DD-RSH-CAM with spin-orbit coupling predicts that Ba2Sr2AsPH2 (P21) has a calculated excess of the smallest direct bandgap over the fundamental bandgap at the DD-RSH-CAM level of 0.28 eV.
DD-RSH-CAM with spin-orbit coupling gives ordered CsRbTe1.5S1.5 (P1) a calculated excess of the smallest direct bandgap over the fundamental bandgap at the DD-RSH-CAM level of 0.07 eV.